MnFePt$_2$ (Pmmm) | DFT (LDA) (remark: doubtful: it includes the strain energy of another functional's geometry) | formation enthalpy -0.17 eV per atom